DFT results

a-SiO₂ (4.1 OH/nm²), O atom (in C8H11O2Si; bonded to C and Si) of the adsorbed product of the step O-H* + SiPh(OMe)3 → O-SiPh(OMe)2* + MeOH, adsorbed at an areal density of 0.69/nm²
functional: r²SCAN+rVV10
remark: one small patch, and a learned potential made the glass; the surface is metastable, as it has a lower form; the product may have lower forms
bonded O–C distance: 1.43 angstrom
bonded O–Si distance: 1.62 angstrom
vertical distance above the highest heavy atom of the adsorbate-free surface: 2.0 angstrom